compound, functional, result
+2%-strained copper (111) surface with adsorbed O atoms, "r2SCAN (VASP, four layers)", adsorption energy of oxygen at a coverage of 1/4 ML -1.81 eV; out-of-plane O vibration frequency at 1/4 monolayer 458 cm^-1
"sample 2 of the Al-doped a-Ti0.62Si0.38/Si contact (dopant on Si site 6 of the film, coordination shell of 9 Ti)", r2SCAN, volume increase due to the dopant 1.58 Å³; remaining energy difference once the dopant is removed 0.00052 eV; unsigned residual change in volume following dopant removal 0.082 Å³
atomic oxygen on the Pd monolayer supported on Ru(0001) at a strain of +3%, "r2SCAN (VASP, four layers)", adsorption energy of oxygen at a coverage of 1/4 ML -0.98 eV
Σ19(331) iridium grain boundary containing an interstitial oxygen impurity at site 1, "r2SCAN (our DFT code, on a learned potential's structure)", area-specific resistance 0.719 fΩ m²
CO-loss channel of F2(H3SiO)Si–OCF, "MP2 (PySCF, basis: jun-cc-pV(Q+d)Z)", reaction energy -2.607 eV
Ru (10-15) GB with S_i (site 3) + C_Ru (loose site), "r2SCAN (VASP, on a learned potential's structure, cutoff ev: 450, mesh ang: 32, semicore: True)", grain boundary segregation energy per defect -1.33 eV
"interstitial C in an amorphous Ti0.50(Si,Ge)0.50 contact film on Si0.5Ge0.5 (site 3, 1 Ti and 4 Ge neighbors, sample 16)", r2SCAN, volume increase due to the dopant 10.9 Å³; remaining energy difference once the dopant is removed 0.00087 eV; unsigned residual change in volume following dopant removal 0.46 Å³
a Σ3(112) grain boundary in W with H in hole 3 and P for its tight atom, "r2SCAN (VASP, on a learned potential's structure, coarse mesh)", grain boundary segregation energy per defect -0.48 eV; grain boundary formation energy -0.43 J/m²
"B for Si in plane 3 (site 1, with 4 Si as neighbours) at a contact of amorphous Ti0.50Si0.50 on Si, sample 5", "r2SCAN (our DFT code, on VASP's structure, k points: 4)", segregation energy E_seg from the bulk -1.06 eV; electron Schottky barrier shift ΔφBn 0.402 eV
atomic oxygen on the Co monolayer supported on Ni(111) at a strain of +2%, the mean of r2SCAN and BEEF-vdW, adsorption energy of oxygen at a coverage of 1/4 ML -2.76 eV; differential adsorption energy of oxygen on going from 1/4 to 1/2 monolayer -1.78 eV; differential O adsorption energy from 1/2 to 1 ML -1.22 eV; work function shift at 1/4 ML coverage 0.50 eV; out-of-plane O vibration frequency at 1/4 monolayer 470 cm^-1; energy to exchange the top two layers with adsorbed oxygen 0.054 eV atom⁻¹
"P hopping along Si⁰-Si¹⁺-O at a rough Si(001)/SiO2 interface (entry 29: Si-Si 2.36 Å, Si-O-Si 144°)", "r2SCAN (CP2K, on a learned potential's structure)", net energy change on hopping 0.590 eV
atomic oxygen on the Ir(111) surface following a 10 L O2 exposure at 450 K, r2SCAN (VASP), incremental adsorption energy per atom for the last O atoms -1.68 eV; mean ΔE_ads per adsorbed O atom -1.67 eV